Computed values

Compound; Symmetry; Functional; Remark; net spin moment [μ_B/atom]
SrTiN2; P4/nmm; r2SCANh; -; 0.00
RuLaSi3; I4mm; r2SCAN+rVV10; -; 0.00
Sn2BaO3; C2/c; HSE06; -; 0.00
TaS; P-6m2; r2SCAN+rVV10; -; 0.00
ordered CuInTe0.5S1.5; C2; HSE06; -; 0.00
InScO3; R-3; r2SCANh; -; 0.00
LaCaGe; P6_3/mmc; r2SCAN+rVV10; -; 0.00
Th4Ge3Sb; Cmmm; r2SCAN; -; 0.00
HoNi4Zn8; I4/mmm; r2SCAN; 4f moments left out; 0.00
Sn4Mg7Sr3; C2/m; r2SCAN+rVV10; -; 0.00
Pb3O2Br2; C2/m; r2SCAN+rVV10; -; 0.00
Cr3GeC; Cmcm; r2SCAN; -; 0.00
Be2Zr; P6/mmm; r2SCAN; -; 0.00
L21 InCu2Tb; -; r2SCAN; 4f moments left out; 0.00
SrAs2P; C2/m; r2SCAN+rVV10; -; 0.00
Bi3SbO7; P-1; HSE06+D3; -; 0.00
IrIn7Ag8Te8Se8; C2; r2SCAN+rVV10; -; 0.00
Zr5Sb3S; P6_3/mcm; r2SCAN; -; 0.00
Tb3GaTe2; C2/m; r2SCAN+rVV10; 4f moments left out; 0.00
NaCsSe; P4/nmm; r2SCAN; -; 0.00
GeSbSe3; P-31m; HSE06+D3; -; 0.00
ordered Mg0.75Cd0.25S; I-42m; r2SCAN+rVV10; -; 0.00
Zn2Mo3N; P4_132; revTPSS; -; 0.00
MoAs; P-6m2; r2SCAN; -; 0.00
Rh8BaK7Rb16Cl48; Cm; HSEsol; the magnetic order is undecided; 0.01
CaZnGa3; I4mm; r2SCAN; -; 0.00
In3Sr7O2; I4/mmm; r2SCAN; -; 0.00
fluorite CaF2; -; PBE0; -; 0.00
TaBO4; I4_1/amd; HSE06; -; 0.00
ordered Zr0.5Ti0.5S2; P-3m1; HSE06+D3; -; 0.00
Ni12Hf2P7; P-6; r2SCAN; -; 0.00
SrTa4O11; P6322; r2SCAN; -; 0.00